Formula, Space group, Functional, Remark, Energy of mixing from HfO2 and ZrO2 in the Pca21 structure [meV/atom]
hafnium zirconate, No. 7, TPSS, doubtful: it includes the strain energy of another functional's geometry, 0.384